Simulation summary

| compound | system | functional | remark | result |
|---|---|---|---|---|
| reaction MoH2Cp2* → MoH2(cyclo[CCHCHCHCH])(Cp)* + H* on Mo(321) | - | harmonic transition-state theory on RPBE//rev-vdW-DF2 | it probably has a faster way to split | base-10 logarithm of the forward reaction rate constant in s⁻¹ at 200 °C 5.0; base-10 logarithm of the forward reaction rate constant in s⁻¹ at 300 °C 6.2; base-10 logarithm of the forward reaction rate constant in s⁻¹ at 400 °C 7.0; common logarithm of the rate constant of the back reaction in s⁻¹ per site, at 300 °C and unit coverages -2.3; log10 of the probability of reaction per surface impingement from the gas at 300 °C 0.0 |
| the reaction N2H4* → NH2NH* + H* on Rh(111) precovered with 3.0 CH2CHCH2 per nm² | 1.01 nm² cell | harmonic transition-state theory on r²SCAN+rVV10//rev-vdW-DF2 | the same calculation in rev-vdW-DF2 missed its lab check on clean surfaces' barriers; the slab's lower magnetic state isn't used | base-10 logarithm of the forward reaction rate constant in s⁻¹ at 200 °C 7.0; base-10 logarithm of the forward reaction rate constant in s⁻¹ at 300 °C 7.9; base-10 logarithm of the forward reaction rate constant in s⁻¹ at 400 °C 8.5; common logarithm of the rate constant of the back reaction in s⁻¹ per site, at 300 °C and unit coverages 2.8 |